| Formula | Space group | Functional | Drude plasma frequency [eV] | Root-mean-square Fermi velocity [×10⁵ m/s] | ρλ [×10⁻¹⁶ Ω m²] | Plasma frequency along the direction where it is lowest [eV] | Largest intraband plasma frequency [eV] | Product of bulk resistivity and mean free path (ρ0λ) along the optimal axis [×10⁻¹⁶ Ω m²] |
|---|---|---|---|---|---|---|---|---|
| Sc2TaRh3 | Cmmm | r²SCAN | 5.08 | 4.75 | 9.55 | 4.24 | 5.93 | 7.00 |
| La8GaGe5 | I-4, tetragonal | r²SCAN | 1.34 | 1.96 | 59.7 | 1.26 | 1.38 | 59.6 |
| Sc8PdAg2 | C2/m, monoclinic | r²SCAN | 1.23 | 1.56 | 54.7 | 0.92 | 1.40 | 41.9 |
| Ba3Pd2Sn7 | Cmmm, orthorhombic | r²SCAN | 3.99 | 5.70 | 18.5 | 2.51 | 4.57 | 14.3 |